First-principles data

dissociative electron capture by gaseous CHFClBr to give CHFBr + Cl⁻ | PBE0-D3(BJ)//ωB97X-D3(BJ) (remark: not checked against measurements) | minimum energy thermochemically required for the reaction at 0 K: -0.14 eV
bare NiAl(110) surface, surface Ni atom (bonded to 6 Al and 3 Ni, and to Ti of the adsorbate; 0.2 Å below the adsorbate-free surface's top heavy atom) beside intact adsorbed TiF4, adsorbed at an areal density of 1.08/nm² | PBEsol ΔSCF on r²SCAN+rVV10 geometries (remark: its lab check passed, but had no case like this) | Fermi-referenced Ni 2p3/2 XPS binding energy calibrated to a single measured peak: 853.41 eV | Ni 2p3/2 core-level shift with respect to the substrate line: 0.54 eV
Si(100)-(2×1), with one Cl on each dimer atom, etch step Cl2(g) → Cl (on the site's neighbour Si) + Cl (on the site's own Si), with the surface's Si-Si (the named bond) parted (the first reaction of Cl2 near the Si-Si dimer bond of (*O)(*Si)(*SiCl)SiCl; O inserted in one of its back bonds), 1.18 nm² cell | r²SCAN+rVV10 | ZPE correction to the activation energy from the adsorbed state: -0.02 eV | zero-point energy difference, transition state minus isolated reactants: 0.00 eV | zero-point energy correction to the adsorption energy prior to reaction: 0.01 eV | ZPE correction to the reaction energy (separated reactants → product): 0.05 eV
perovskite CaHfO3, (111) film at +2% biaxial strain, space group P21/c | DFT (PBEsol) (remark: not checked against measurements) | lowest Γ-point optical phonon frequency (20-atom cell, no LO-TO splitting): 81 cm^-1 | maximum zone-center optical frequency ω<sub>max</sub> for the 20-atom cell excluding LO-TO splitting: 777 cm^-1